Computed values

TaS2 (tantalum disulfide), two-dimensional crystal, two monolayers stacked with a 180° twist, sulfur over hollow sites
functional: DFT (LDA)
work function: 6.10 eV

Cd2PCl, sheet
functional: PBE+D3
remark: doubtful
work function: 4.52 eV

NbSe2 (niobium diselenide), two-dimensional crystal, bilayer, one layer rotated by 180°, Se directly above Se
functional: PBE+D3(BJ)
work function: 5.55 eV

VSSe, two-dimensional crystal, 2L, parallel, top-layer Se over bottom-layer V
functional: DFT (LDA)
remark: doubtful
work function: 5.73 eV

Cr2Se2Te, two-dimensional crystal, 180°-twisted bilayer, Te-on-Cr stacking
functional: r²SCAN+rVV10
remark: doubtful
work function: 5.59 eV

HfSTe, two-dimensional crystal, 180°-twisted bilayer, Te-on-Hf stacking
functional: DFT-PBEsol
remark: doubtful
work function: 4.95 eV

HgGeSe2, two-dimensional crystal, two monolayers stacked with a 180° twist, selenium over hollow sites
functional: DFT-HSE06
remark: doubtful: this k-mesh is coarse for a metal
work function: 5.85 eV

PbAl2GeI2, two-dimensional crystal, 2L, parallel, top-layer I over bottom-layer Pb
functional: PBE+D3(BJ)
remark: doubtful
work function: 3.84 eV